{"formula": "hydroxylated wurtzite ZnO(0001), with 5.6 bridging OH per nm²", "case": "surface Zn atom (bonded to 4 O; 1.3 Å below the adsorbate-free surface's top heavy atom; one of 3 alike) beside intact adsorbed Si2H6, coverage 0.92 per nm²", "xc": "HSE06 ΔSCF on r2SCAN+rVV10 geometries", "remark": "its lab check passed, but had no case like this; the slab has an unscreened polarization field; the slab's own field lowers the top's lines by roughly 0.2 eV against the substrate's; its calibration, in a metal, may not carry over; at best metastable, as a reacted form is lower; a bond of the surface opens", "Zn 2p3/2 binding energy (referenced to the vacuum level of the adsorbate-free surface, calibrated to one measured line) [eV]": 1024.74}
{"formula": "amorphous gallium-zinc oxide (2:1 Ga:Zn)", "case": "Ga atom (bonded to 4 O at 1.82 to 1.85 Å), no defects, quench #8", "xc": "r2SCAN with semicore states", "remark": "such values missed their lab check; a learned potential made the glass", "gallium-71 quadrupolar coupling C_Q [MHz]": -8.4}
{"formula": "[Hf(C2O4)2(OH)(H2O)2]⁻ anion in water", "case": "pentagonal bipyramidal, singlet, ligand bound by 4 carboxyl O; ligand, in any protonation state: oxalate", "xc": "B3LYP-D4/C-PCM with no outer waters", "bond length r(O-H) at the H bearing the most positive charge [Å]": 0.971, "vibrational ZPE [kJ mol⁻¹]": 296.0, "coordination number of Hf": 7}
{"formula": "diamond-cubic Ge", "sg": "Fd-3m", "case": "B on Ge's site next to interstitial O, at the measured lattice, charge -1, C1 but nearly Cs symmetry, atom: the defect's B, with 1 O and 3 Ge as neighbours", "xc": "r²SCAN", "Einstein wavenumber ν̃_E in the stiffest direction with the remaining atoms held fixed [cm⁻¹]": 868, "ν̃_E (intermediate-stiffness axis, all other atoms fixed) [cm⁻¹]": 519, "ν̃_E (softest axis, all other atoms fixed) [cm⁻¹]": 471}
{"formula": "hafnium solute at the Σ3[1-10](111) symmetrical tilt grain boundary in body-centered cubic molybdenum", "case": "replacing Mo at the most compressed boundary site, coverage of one solute atom per 0.69 nm²", "xc": "r²SCAN", "remark": "this method missed its lab check", "segregation energy ΔE_seg from a bulk Mo substitutional site (negative if bound) [eV]": 0.89}
{"formula": "the reaction CH3CH(C)NCHCNC(CH)CH2* → CH3CH(C)NCHCNCCH2* + CH* on Ni(111)", "xc": "RPBE//rev-vdW-DF2", "remark": "not checked against measurements", "ΔEr (each adsorbed species calculated separately) [eV]": 0.12}
{"formula": "decomposition of surface-bound N2H4 to surface-bound NH2NH and hydrogen adatom on Ir(100)", "xc": "rev-vdW-DF2", "TS N···H distance (bond cleavage) [Å]": 1.49, "transition-state imaginary-mode wavenumber with immobile slab atoms, sign dropped [cm⁻¹]": 1104, "net adsorbate charge at the transition state from Bader analysis [e]": 0.07, "zero-point energy correction to the forward activation energy [eV]": -0.22}
{"formula": "In-Ga-Zn oxide (amorphous, 3:2:1 metal atomic ratio)", "case": "O atom (bonded to 1 In, 1 Ga and 1 Zn; 2.82 Å from the defect) at interstitial H (charge -1; as H on metal; nearest metals In at 1.8 Å, In at 1.9 Å, In at 2.7 Å, In at 3.0 Å and Zn at 3.2 Å)", "xc": "r²SCAN", "remark": "such values missed their lab check; a learned potential made the glass; usually not the lowest form at this charge", "¹⁷O quadrupole coupling C_Q (eQV_zz/h) [MHz]": 5.37, "electric-field-gradient (EFG) asymmetry η": 0.53}
{"formula": "CoCp2 adsorbed on hydroxylated bixbyite In2O3(111), with 3.4 bridging OH per nm²", "case": "adsorbed as the whole molecule, 0.56 per square nanometre", "xc": "r2SCAN+rVV10", "remark": "not checked against measurements; the gap nearly closes, so it's sensitive to the cell and method", "E_ads (negative for stable adsorption) [eV]": -1.09}
{"formula": "gas-phase dissociative ionization e⁻ + MnCp(CO)2(PH3) → Mn(CO)2(PH3)⁺ + Cp + 2 e⁻", "xc": "r2SCAN-D4//ωB97X-D3(BJ)", "remark": "not checked against measurements; the double hybrid and the other functionals disagree", "thermodynamic threshold (T = 0 K) [eV]": 11.04}
{"formula": "the reaction SiFI3* → SiFI2* + I* on Mo/Si-terminated tetragonal MoSi2(110)", "xc": "rev-vdW-DF2", "remark": "this method missed its lab check; it probably has a faster way to split", "activation barrier relative to the adsorbed reactant [eV]": 0.25, "Ea,app (from the gas-phase reactant) [eV]": -2.88}
{"formula": "sphalerite-type cadmium telluride", "case": "Si_i center", "xc": "r2SCAN+rVV10 with HSE06 band edges", "remark": "a charge may not be stable; a lower state may be missing; the guest may have taken a host atom's site", "maximum stable charge state, q_max [e]": 4}
{"formula": "zinc-blende indium phosphide", "case": "Sn_In–Mg_In pair, lowest-energy configuration for each charge state", "xc": "r²SCAN", "defect relaxation volume for q = 0 [Å^3]": -2.5, "lower bound over defect orientations of the formation energy change per unit tensile biaxial strain in the (001) plane, defect charge 0 [meV/%]": 7, "(dE_f/dε_∥)_max over orientations, (001) biaxial strain, tension positive, q = 0 [meV/%]": 11, "strain derivative of the defect formation energy for uniaxial stress along [110] (tensile strain positive), charge state 0, minimum over defect orientations [meV/%]": 3, "strain derivative of the defect formation energy for uniaxial stress along [110] (tensile strain positive), charge state 0, maximum over defect orientations [meV/%]": 5}
{"formula": "AlI3* on Al/Co-terminated CoAl(110) precovered with 3.3 I*/nm²", "case": "slab cell with a surface area of 0.91 nm²", "xc": "r2SCAN+rVV10//rev-vdW-DF2", "remark": "the same calculation in rev-vdW-DF2 missed its lab check on clean surfaces; an adsorbate has partly split; it may split as it lands; a ligand has nearly left the adsorbed molecule; the slab's lower magnetic state isn't used", "change in E_ads with respect to the pristine surface (positive = less strongly bound) [eV]": 0.97}
{"formula": "clean Ta(110)", "case": "surface Ta atom (bonded to H and 10 Ta, and to N of the adsorbate; 0.1 Å above the adsorbate-free surface's top heavy atom) beside the adsorbed product of the step N2H4 → NHNH2* + H* (N2H4 dissociates at a bond to H), θ = 0.81 nm⁻²", "xc": "r2SCAN on r2SCAN+rVV10 geometries", "remark": "the product may have lower forms", "initial-state Bader charge of Ta (no core hole) [e]": 0.43, "atoms-in-molecules (AIM) charge on Ta with the core vacancy present and its charge counted [e]": -0.28}
{"formula": "SiH2Cl* → SiHCl* + H* on Si/Ti-terminated Ti5Si3(0001)", "xc": "optB88-vdW//rev-vdW-DF2", "remark": "not checked against measurements; the program warned about an electronic state", "ΔEr (each adsorbed species calculated separately) [eV]": -0.83}
{"formula": "wurtzite beryllium oxide", "case": "Pt_Be center", "xc": "r2SCAN with HSE06 band edges", "remark": "spin-orbit coupling matters here, and is left out; less sure for a partly filled d or f shell; an unsure finite-size correction; the carriers may be the host's own; a charge may not be stable; the host's gap may be too narrow", "transition level ε(2+/3+) measured from the VBM [eV]": 0.31, "transition level ε(2+/3+) measured down from the CBM [eV]": 9.26}
{"formula": "α-Al2O3", "sg": "R-3c", "case": "Na on Al's site, charge -1, spin 1/2, about C1 symmetry, nucleus: Al with 6 O at 1.84 to 2.01 Å, 1.87 Å from the atom with the most spin", "xc": "r2SCAN on HSE06 geometries", "remark": "the isotropic part lacks core polarization", "isotropic hyperfine parameter a for ²⁷Al [MHz]": -16.6, "²⁷Al anisotropic hyperfine constant b (A∥ = a + 2b) [MHz]": 0.85}
{"formula": "hexagonal lanthanum oxide", "sg": "P-3m1", "case": "N_O–N_O pair, charge +2, at a 6-fold site of O and a 4-fold site of O, Cs symmetry", "xc": "PBEsol at r2SCAN's lattice", "bond length r(N–N) in the defect center [Å]": 1.259}
{"formula": "iron on the gallium site near the Al2O3/GaN(0001) interface", "case": "3.4 Å from the Al2O3/Ga-face GaN(0001) interface (interface 1), on the GaN side", "xc": "HSE", "remark": "one site in one model", "ε(0/-1) − E_VBM, GaN [eV]": 2.67}
{"formula": "wurtzite gallium nitride", "sg": "P63mc", "case": "V_N–Mn_Ga pair, charge +1, spin 2, about Cs symmetry, nucleus: Mn with 3 N at 1.92 to 1.93 Å, part of the defect and with the most spin", "xc": "DD-PBE0 on HSE06 geometries", "remark": "transition-metal guests' couplings missed their lab check; the orbital term is left out, and may be large", "isotropic ⁵⁵Mn HFC a_iso [MHz]": -30.7, "A_aniso(⁵⁵Mn) (A∥ = A_iso + 2A_aniso) [MHz]": 18.7}
{"formula": "gaseous Mn(EtCp)(OH)", "case": "name: (ethylcyclopentadienyl)(hydroxo)manganese", "xc": "ωB97M-V//ωB97X-D3(BJ)", "remark": "not checked against measurements; spin-contaminated", "vertical ionisation energy (VIE) [eV]": 7.76, "adiabatic electron affinity [eV]": 0.40, "vertical detachment energy of the anion [eV]": 0.71}
{"formula": "clean Cu(100)", "case": "surface Cu atom (bonded to H and 8 Cu, and to Cl of the adsorbate; 0.1 Å above the adsorbate-free surface's top heavy atom) beside reacted HCl (split into Cl (on Cu) and H (on Cu)), θ = 0.99 nm⁻²", "xc": "RPBE ΔSCF on r2SCAN+rVV10 geometries", "remark": "other products may be lower", "binding energy of the Cu 2p3/2 photoemission line (zero at the Fermi level, calibrated using one measured line) [eV]": 932.68, "copper 2p3/2 core-electron binding energy shift (ΔCEBE) from the same level in the substrate [eV]": -0.13}
{"formula": "AlH(CH3)2* → AlH(CH3)* + CH3* step on an Al-terminated θ-CuAl2(001) slab carrying 2.2 co-adsorbed hfac per nm²", "case": "1.83 nm² cell, hfac: hexafluoroacetylacetonate", "xc": "harmonic transition-state theory on optB88-vdW//rev-vdW-DF2", "remark": "the same calculation in rev-vdW-DF2 missed its lab check on clean surfaces' barriers; counts from the reactant's rearranged layer; the search may have missed a lower arrangement of the layer", "log10 γ (reaction probability per gas-phase collision with the surface, no blocking by the layer, 300 °C)": 0.0}
{"formula": "cubic Al4Sb3As", "sg": "P-43m", "case": "Ir_Al center, ordered phase of the alloy", "xc": "HSE", "remark": "a lower state may be missing", "maximum stable charge state, q_max [e]": 1}
{"formula": "SnS2 under HfSSe (Se-Hf-S from the bottom), AbC CaB-stacked bilayer", "case": "stacking notation starts at the bottom, capitals mark anions, common in-plane lattice imposed on the layers", "xc": "HSE06-D3(BJ) on r2SCAN+rVV10 geometries", "remark": "not checked against measurements", "out-of-plane potential difference (top minus bottom, in vacuum) [mV]": -26.2}
{"formula": "NH-terminated TiN(111) (1 ML of NH on the sites of the next N layer)", "case": "S atom (in F4S, which has no bond to the surface; bonded to 4 F) of reacted SF6 (split into F4S (with no bond to the surface) and 2 × F (on Ti)), θ = 1.08 nm⁻²", "xc": "PBEsol ΔSCF on r2SCAN+rVV10 geometries", "remark": "not checked against measurements; an idealized termination; other products may be lower; a charge-transfer final state, so the main line may lie higher", "shift in S 2p3/2 core ionisation energy (binding energy plus adsorbate-free surface work function) relative to sulfur attached to 6 F in SF6 gas [eV]": -8.84}
{"formula": "cubic C (carbon)", "sg": "Fd-3m", "case": "interstitial hydrogen atom at a 90° Shockley partial dislocation, Burgers vector 1/6⟨112⟩, line along ⟨110⟩, glide plane (111), core structure: glide set, with the double-period reconstruction, one defect per 10.1 Å of line", "xc": "r²SCAN", "nearest-neighbor distance of H in bulk, q = 0 [Å]": 1.13, "Lowdin charge of H, bulk defect in charge state 0 [e]": 0.22, "Hirshfeld moment on the H atom in the bulk crystal (q = 0) [Bohr magnetons]": 0.04, "ΔV_rel (bulk, q = 0) [Å^3]": 5.0}
{"formula": "single Ag adatom at an A step (with a square microfacet) of Hf(0001)", "xc": "transition-state theory on r2SCAN+rVV10 with PBEsol's prefactor", "remark": "this method missed its lab check on barriers; the slab's magnetism may be an artefact; the prefactor is assumed, and may be tenfold off", "step-edge exchange rate per path for adatom descent at 25 °C [s⁻¹]": 1.3e-07, "step-edge exchange rate per path for adatom descent at 100 °C [s⁻¹]": 0.00085, "step-edge exchange rate per path for adatom descent at 250 °C [s⁻¹]": 20, "step-edge exchange rate per path for adatom descent at 400 °C [s⁻¹]": 5200}
{"formula": "zinc-blende ZnTe", "case": "Sn_Te center, q = -2, n_def = 1 × 10²⁰ cm⁻³, no scattering by free carriers", "xc": "r2SCAN + T-matrix and Boltzmann transport", "remark": "this method missed its lab check on dopants that give free carriers; the defect's scattering is probably a little low; the change in the bonds probably reaches beyond the atoms calculated", "LTC at 300 K with the defect modelled solely by changes in interatomic force constants [W/(m K)]": 13.6}
{"formula": "Ni at a (20-21)[1-210] STGB in hcp Ru", "case": "1.39 solute atoms/nm²", "xc": "r²SCAN", "remark": "this method missed its lab check", "min. E_seg, E(most stable segregation site) − E(most stable site in bulk Ru) [eV]": -0.41}
{"formula": "reaction HfCp(NH)Cl* → HfCpNCl* + H* on Hf/N-terminated HfN(100)", "xc": "RPBE//rev-vdW-DF2", "remark": "the barrier may be too low, as DFT didn't follow the whole path", "activation barrier relative to the adsorbed reactant [eV]": 1.54}